First-principles data

Q: What does r²SCAN give for F_O–S_O in alpha-quartz silica (spin magnetic moments of 1 and 0 μB in charge states 0 and -1, respectively, metastable in charge state -1) (remark: one charge is never the lowest (negative U); one vibration describes it poorly; such values missed their lab check)?
A: The Huang–Rhys factor in charge state 0, starting from the geometry of charge state -1 is 110, the accepting-mode phonon energy ħΩ for charge state 0, along the 0/-1 configuration coordinate is 21 meV, the Huang–Rhys factor in charge state -1, starting from the geometry of charge state 0 is 53, the accepting-mode phonon energy ħΩ for charge state -1, along the 0/-1 configuration coordinate is 27 meV and the PL FWHM (0 K, hole capture, initial charge -1) is 0.61 eV.